Simulation summary

GGA-PBEsol predicts that Rb2AgCrI6 [#164] (remark: doubtful) has a direction-averaged hole mass mh (harmonic mean) of 1.899 m0.
r²SCAN gives 2H-SnS2 [P-3m1] (remark: doubtful: it includes the strain energy of another functional's geometry) a formation enthalpy of -0.50 eV/atom. In the lab, it shows a formation enthalpy of -153.6 kJ/mol (hexagonal, 298.15 K).
r²SCAN gives In5P2As3 [I-4m2] (+1.6% biaxial strain in the (110) plane) an E(ε) − E(0) of 3.554 meV per atom and an average in-plane normal stress (+ tensile, − compressive) of 1.290 GPa.
r²SCAN gives ScAu3O6 [#2] a b-axis length of 5.738 Å, a c-axis length of 5.855 Å and a density of 8.969 g cm⁻³.